DFT (r2SCAN) gives an isolated sheet of PbBi<sub>2</sub>Se<sub>4</sub> (+2% uniaxial strain in its plane, at right angles to a shortest lattice vector) a hole eff. mass (directional harmonic avg.) of 0.848 m_e, a strain energy of 2.243 meV per atom and a uniaxial stress (tension positive) of 1.700 N/m. r2SCAN+rVV10 predicts that MgSnO<sub>2</sub> (P4/nmm, No. 129) has a hole eff. mass (directional harmonic avg.) of 0.886 m_e.